1. HfO2 in Pca21, N on O's site next to interstitial H, charge +1, spin 1/2, on the O site with 3 Hf at a mean 2.10 Å, about C1 symmetry, nucleus: Hf with 6 O at 2.05 to 2.20 Å, 1 N at 2.13 Å and 1 H at 2.56 Å, 2.13 Å from the atom with the most spin: HSE06 (remark: this charge is never the stable one; the electron may be partly the host's own; the isotropic part lacks core polarization) isotropic ¹⁷⁷Hf hyperfine coupling a -17.5 MHz, axial ¹⁷⁷Hf hyperfine coupling b (A∥ = a + 2b) 1.52 MHz
2. ordered Hf0.5Zr0.5O2 in #7, V_O-N_O complex, polar orthorhombic phase, Hf and Zr in alternate (001) planes, charge 0, spin 1/2, on the O site with 1 Hf and 2 Zr at a mean 2.11 Å and the O site with 2 Hf and 2 Zr at a mean 2.19 Å, about C1 symmetry, nucleus: Hf with 6 O at 2.06 to 2.27 Å and 1 N at 2.15 Å, 6.39 Å from the atom with the most spin: DD-PBE0 on HSE06 geometries (remark: the isotropic part lacks core polarization) isotropic ¹⁷⁷Hf hyperfine coupling a 25.7 MHz, axial ¹⁷⁷Hf hyperfine coupling b (A∥ = a + 2b) 0.91 MHz